First-principles data

PBEsol gives Ta$_3$Zr$_2$CN$_4$ (P3m1) a N(E) within ~0.2 eV of E$_F$ of 0.512 states/eV per atom, a G$_{VRH}$ of 176.4 GPa, an E$_{VRH}$ of 440.9 GPa, an elastic constant C$_{11}$ of 543.5 GPa, an elastic constant C$_{12}$ of 176.0 GPa and an elastic constant C$_{13}$ of 115.1 GPa. PET-OMat-S (machine-learned potential) predicts that WTi$_2$SiC$_4$ (P3m1) has a volume per atom of 12.5 A^3/atom.